Calculated properties

[r²SCAN+rVV10//rev-vdW-DF2] the reaction Ru(C2H5)Cp(CO)2* → RuCp(CO)2* + C2H5* on Ru(0001) precovered with 10.1 O per nm², 1.59 nm² cell (remark: the same calculation in rev-vdW-DF2 missed its lab check on clean surfaces' barriers; any barrier to entering the layer is left out): transition-state energy relative to the gas-phase reactant = -0.59 eV
[RPBE//rev-vdW-DF2] surface reaction NH3_ads → NH2_ads + H_ads on Mo(110) with 7.1 × 10¹⁴ cm⁻² of preadsorbed CO, in-plane cell area 1.12 nm² (remark: the layer rearranges into a higher form than its reference, and a lower one may exist; any barrier to entering the layer is left out): transition-state energy relative to the gas-phase reactant = 0.47 eV